Within DFT-r2SCAN, an O atom (bonded to 1 In and 2 Ga; 2.55 Å from the defect) at an O vacancy holding two H (charge 0; as two H on metals; the missing O was bonded to 2 In, 1 Ga and 1 Zn; nearest metals Ga at 1.7 Å, Zn at 2.0 Å, In at 2.2 Å, In at 2.6 Å and Zn at 3.3 Å) in amorphous InGaZnO4 cooled from the melt at 3 K/ps (remark: not checked against measurements; a learned potential made the glass; with the core hole its sign may differ) is found to have an initial-state contribution to the O 1s binding energy shift from the average over O atoms in the defect-free film of -0.24 eV and a defect-induced initial-state shift in the O 1s binding energy of the same atom of -0.07 eV.
WOCl4 adsorbed on hydroxylated anatase TiO2(001), with 4.7 terminal OH per nm² (coverage 0.78 per nm², intact) was studied in r2SCAN+rVV10 (remark: not checked against measurements; the real surface's reconstruction is left out), where its Ead (negative values indicate attraction to the surface) equals -1.21 eV.
the gas-phase dissociative ionization e⁻ + GaHFCl → GaFCl⁺ + H + 2 e⁻ was studied in B2GP-PLYP-D3(BJ)//ωB97X-D3(BJ) (remark: not checked against measurements), where its Eth (thermochemical, 0 K) equals 11.87 eV.
SiF(ads) on NiSi(111), mixed Ni–Si termination (1.16 nm² cell) was studied in rev-vdW-DF2 (remark: lies above a mixture of thinner and denser layers in rev-vdW-DF2), where its work function at an adsorbate density of 5.2 nm⁻² equals 5.79 eV and its Bader net charge per adsorbed species (mean) at 5.2/nm² equals 0.05 e.
dissociative electron capture by gaseous SnF3Br to give SnF3 + Br⁻ was studied in B2GP-PLYP-D3(BJ)//ωB97X-D3(BJ) (remark: not checked against measurements), where its Eth (thermochemical, 0 K) equals -0.19 eV.
The point defect Si_i in 4H-silicon carbide (4H polytype, charge -2, C1 symmetry, local vibrational mode: the 2nd highest of 4 found about its light atoms, mostly of atoms other than the defect's Si) was studied in DFT-r2SCAN (remark: further local modes may be missing; may lie within the host's longitudinal optical band), where its change in harmonic wavenumber when the defect's silicon-28 atom is replaced by silicon-30 equals -1.5 cm⁻¹.
Within RPBE-D3//r2SCAN+rVV10, HCOOH adsorbed on bare Si(100), with buckled dimers (p(2×2)) (coverage 0.85 per nm², reacted: split into CHO2 (on Si) and H (on Si), 1 O-H bond opened) (remark: the same calculation in r2SCAN+rVV10 missed its lab check; other products may be lower) is found to have a reactive chemisorption energy, gas-phase reference (negative = exothermic) of -2.17 eV.
the gas-phase ion-pair formation e⁻ + Ta(NtBu)(NH2)3 → Ta(NtBu)(NH2)2⁺ + NH2⁻ + e⁻ was studied in B2GP-PLYP-D3(BJ)//ωB97X-D3(BJ) (remark: not checked against measurements), where its Eth (thermochemical, 0 K) equals 9.96 eV.
Within optB88-vdW//r2SCAN+rVV10, an inhibitor layer of pyridine (bound by pyridine → pyridine*) on OH-covered wurtzite CoO(0001) (5.7 bridging OH/nm²) as a model for the native oxide on Co (1.40 nm² cell) (remark: r2SCAN+rVV10 missed its lab check on layers' densities and losses; this layer may not form; this method nearly closes the oxide's gap) is found to have a saturation uptake per unit area, until sites run out or further molecules gain over 0.5 eV less than the first of 2.8 molecules per nm².
the loss of one H atom from adsorbed CH2NH2 to the N/Ti-terminated TiN(100) surface, leaving CH2NH* and H* was studied in optB88-vdW//rev-vdW-DF2 (remark: the same calculation in rev-vdW-DF2 missed its lab check), where its reaction barrier measured from the adsorbed reactant equals 1.30 eV.
An O atom (bonded to 2 In, 1 Ga and 1 Zn at 1.90 to 2.53 Å) in In-Ga-Zn oxide (amorphous, 4:2:3 metal atomic ratio) (defect-free, quenched sample 3) was studied in DFT-r2SCAN (remark: such values missed their lab check; a learned potential made the glass), where its ¹⁷O C_Q equals 3.21 MHz and its quadrupolar asymmetry parameter ηQ equals 0.75.
the reaction CH2FCH2(g) → C2H3F(g) + H(g) (parent molecule: 2-fluoroethyl radical) was studied in B2GP-PLYP-D3(BJ)//ωB97X-D3(BJ) (remark: not checked against measurements), where its bond dissociation energy D_0 equals 1.37 eV.